HfPd6Zn (space group P4/mmm) / DFT (r2SCAN) (remark: without LO-TO splitting) / highest Γ-point phonon frequency: 208 cm-1
VSnS2Se2 (space group P-3m1), (0001) in-plane biaxial strain of -1% / rVV10 / net magnetic moment μ: 0.17 μB/atom
magnesium cyanamide (MgCN2) (space group P63/mmc) / QSGW / calculated electronic band gap: 7.06 eV
HfTiMoNi (space group P4mm) / DFT (PBEsol) / lowest Γ-point phonon frequency excluding acoustic modes (imaginary reported as negative): 95.62 cm-1
Ba2RuZnO6 (space group Fm-3m), +1% strain applied along the [111] axis / PBEsol+SOC (remark: not the ground state) / density of states within about 0.2 eV of the Fermi energy: 0.524 states/eV per atom / largest on-site spin moment: 1.182 μB / maximum magnitude of the site-projected orbital moment: 0.060 μB
ZnB2GeO6 (space group R-3) / B1WC / calculated smallest valence-to-conduction band gap at the same k-point: 5.881 eV
Fr2Rb6TeSe3 (space group Fmm2) / hybrid DFT (HSE06) / calculated electronic band gap: 2.33 eV
NaGaSi (space group P63/mmc) / mBEEF / conduction-band effective mass: 0.43 m₀
LaMgNi2Ga2 (space group P-3m1), at 3 GPa / hybrid DFT (HSE06) / density of states within about 0.2 eV of the Fermi energy: 0.448 states/eV per atom
TiSn3C4 (space group P3m1) / TM (remark: doubtful) / conduction-band effective mass: 0.75 m₀
Y3AsBi2 (space group P-3m1), using the Y3PBi2 cell parameters / DFT (PBEsol) / density of states within about 0.2 eV of the Fermi energy: 0.203 states/eV per atom
barium hexafluorotitanate (BaTiF6) (space group Cmme) / N12-SX / calculated electronic band gap: 6.07 eV
Si3Ge3N8 (space group R-3m) / DFT (PBEsol) / elastic constant C13: 91.81 GPa / elastic constant C33: 628.6 GPa / elastic constant C44: 184.1 GPa / Poisson's ratio (Hill): 0.195 / theoretical Vickers hardness (Hv, empirical model): 31.59 GPa / longitudinal sound speed in the polycrystalline material: 10.12 km/s
In3AlPNSb2 (space group Pm) / optB88-vdW (remark: doubtful: it includes the strain energy of another functional's geometry) / In3AlP2Sb2–In3AlN2Sb2 mixing energy (Pm endmembers as reference): 71.48 meV atom⁻¹
HfIrSi2 (space group Pmn21) / DFT (PBEsol) / formation enthalpy: -0.71 eV per atom
hafnium ditelluride (HfTe2) (space group P63mc), at 3 GPa / rVV10 / density of states within about 0.2 eV of the Fermi energy: 0.313 states/eV per atom